## monoclinic HfO2 (P21/c), W on Hf's site next to interstitial H, charge +1, spin 1, about C1 symmetry, nucleus: Hf with 7 O at 2.04 to 2.25 Å, 3.36 Å from the atom with the most spin, the lower in isotropic coupling's size of 2 such
PBEsol on HSE06 geometries results
remark: hardly checked against measurements for such a metal; the isotropic part lacks core polarization
isotropic ¹⁷⁷Hf hyperfine coupling a: 8.18 MHz
axial ¹⁷⁷Hf hyperfine coupling b (A∥ = a + 2b): 0.27 MHz

## HfZrO₄ (hafnium zirconate) (No. 7), complex formed by Ti substituting for Hf and La substituting for Zr, polar orthorhombic phase, Hf and Zr in alternate (001) planes, charge 0, spin 1/2, about C1 symmetry, nucleus: Hf with 7 O at 2.01 to 2.32 Å, 2.14 Å from the atom with the most spin
DD-PBE0 on HSE06 geometries results
remark: a lower, rearranged state exists; the isotropic part lacks core polarization
isotropic ¹⁷⁷Hf hyperfine coupling a: -3.41 MHz
axial ¹⁷⁷Hf hyperfine coupling b (A∥ = a + 2b): 2.31 MHz